formula & case & method & remark & harmonic wavenumber [cm-1] \\
\hline
(101) surface of α-cristobalite SiO$_2$ with 4.9 Q³ silanols/nm² & band of the O-H stretch of OH bonded to Ru and Si (one mode per cell) at the reacting site before the step O-Ru(C5H5)* + HCOOH → O-Ru(O2CH)* + CpH (earlier: RuCp2 binds at O-H and loses Cp as CpH), in-plane cell area of 1.6 nm² & PBEsol & such values missed their lab check in r2SCAN+rVV10 & 3694 \\